- gaseous ZrBr2⁺, doublet, cation of: zirconium dibromide: ωB97X-D3(BJ) center-to-ligand Zr-Br separation 2.389 Å, angle Br-Zr-Br 112 degrees
- gaseous ZrBr4, name: zirconium tetrabromide: ωB97X-D3(BJ) center-to-ligand Zr-Br separation 2.452 Å, narrowest Br–Zr–Br angle 109 degrees, max. bond angle Br-Zr-Br 110 degrees
- gaseous ZrBr3⁺, singlet, cation of: zirconium tribromide: ωB97X-D3(BJ) center-to-ligand Zr-Br separation 2.390 Å, narrowest Br–Zr–Br angle 110 degrees, max. bond angle Br-Zr-Br 111 degrees
- gaseous ZrBr(OMe)3: PBE0-D3(BJ) Zr-L bond length (L bound through Br) 2.550 Å, Zr-L bond length (L bound through O) 1.904 Å, intrinsic atomic orbital charge on the central Zr 1.51 e, QTAIM charge on the central Zr 2.56 e